First-principles data

We ran GGA-PBEsol on a free-standing 0.96 nm diameter [100] nanowire of CoAl (space group Pm-3m) (18 atoms per repeat, as Al9Co9) and found that its average bond length change upon relaxation from the ideal cut is -0.7 % and its largest center-to-center distance between atoms across the nanowire is 8.7 Å. We ran GGA-PBEsol on a free-standing wire, 0.61 nm across and running along [2-1-10], of cobalt (space group #194) (7 atoms per period) and found that its average bond length change upon relaxation from the ideal cut is -2.2 % and its largest center-to-center distance between atoms across the nanowire is 4.3 Å. We ran r²SCAN on a free-standing wire, 0.49 nm across and running along [0001], of ruthenium metal (space group #194) (6 atoms per period) (remark: magnetic here, unlike the bulk, perhaps spuriously) and found that its average bond length change upon relaxation from the ideal cut is -4.5 % and its largest center-to-center distance between atoms across the nanowire is 2.8 Å. We ran r²SCAN on a free-standing wire, 0.83 nm across and running along [110], of tantalum metal (space group #229) (14 atoms per period) (remark: magnetic here, unlike the bulk, perhaps spuriously) and found that its average bond length change upon relaxation from the ideal cut is -3.7 % and its largest center-to-center distance between atoms across the nanowire is 7.6 Å. We ran GGA-PBEsol on a free-standing wire, 0.98 nm across and running along [110], of platinum (space group #225) (14 atoms per period) and found that its average bond length change upon relaxation from the ideal cut is -1.4 % and its largest center-to-center distance between atoms across the nanowire is 8.0 Å. We ran r²SCAN on a free-standing wire, 1.52 nm across and running along [100], of niobium metal (space group #229) (33 atoms per period) (remark: magnetic here, unlike the bulk, perhaps spuriously) and found that its average bond length change upon relaxation from the ideal cut is -1.7 % and its largest center-to-center distance between atoms across the nanowire is 14.3 Å. When a free-standing 0.58 nm diameter [100] nanowire of RuAl (space group Pm-3m) (6 atoms per repeat, as Al3Ru3) is calculated with r²SCAN (remark: magnetic here, unlike the bulk, perhaps spuriously), the average bond length change upon relaxation from the ideal cut is -2.8 % and the largest center-to-center distance between atoms across the nanowire is 4.4 Å. When a free-standing 0.62 nm diameter [100] nanowire of IrSi (space group Pnma) (12 atoms per repeat, as Ir6Si6) is calculated with r²SCAN (remark: magnetic here, unlike the bulk, perhaps spuriously), the average bond length change upon relaxation from the ideal cut is -1.9 % and the largest center-to-center distance between atoms across the nanowire is 4.9 Å. When a free-standing 1.32 nm diameter [110] nanowire of CoSi2 (space group Fm-3m) (41 atoms per repeat, as Co14Si27) is calculated with r²SCAN (remark: magnetic here, unlike the bulk, perhaps spuriously), the average bond length change upon relaxation from the ideal cut is -1.3 % and the largest center-to-center distance between atoms across the nanowire is 12.3 Å. When a free-standing wire, 0.59 nm across and running along [110], of rhodium silicide (space group #198) (14-atom Rh7Si7 repeat unit) is calculated with r²SCAN, the average bond length change upon relaxation from the ideal cut is -3.0 % and the largest center-to-center distance between atoms across the nanowire is 5.2 Å. When a free-standing wire, 0.43 nm across and running along [100], of cobalt monosilicide (space group #198) (6-atom Co3Si3 repeat unit) is calculated with r²SCAN (remark: partly reconstructed from the ideal cut; magnetic here, unlike the bulk, perhaps spuriously), the average bond length change upon relaxation from the ideal cut is -3.5 % and the largest center-to-center distance between atoms across the nanowire is 2.8 Å. When a free-standing wire, 0.45 nm across and running along [110], of iridium (space group #225) (3 atoms per period) is calculated with r²SCAN (remark: the relaxation wasn't fully converged; magnetic here, unlike the bulk, perhaps spuriously), the average bond length change upon relaxation from the ideal cut is -4.7 % and the largest center-to-center distance between atoms across the nanowire is 2.4 Å. When a free-standing wire, 0.57 nm across and running along [010], of titanium disilicide (space group #70) (crystal axes a, b, c in increasing length, each repeating unit containing 15 atoms as Ti5Si10) is calculated with r²SCAN (remark: partly reconstructed from the ideal cut), the average bond length change upon relaxation from the ideal cut is 3.7 % and the largest center-to-center distance between atoms across the nanowire is 4.9 Å. When a free-standing wire, 1.48 nm across and running along [100], of copper dialuminide (space group #140) (72-atom Al48Cu24 repeat unit) is calculated with r²SCAN (remark: partly reconstructed from the ideal cut), the average bond length change upon relaxation from the ideal cut is -1.0 % and the largest center-to-center distance between atoms across the nanowire is 14.7 Å. When a free-standing wire, 0.61 nm across and running along [110], of zirconium mononitride (space group #225) (8-atom Zr4N4 repeat unit) is calculated with r²SCAN (remark: magnetic here, unlike the bulk, perhaps spuriously), the average bond length change upon relaxation from the ideal cut is -4.5 % and the largest center-to-center distance between atoms across the nanowire is 5.1 Å.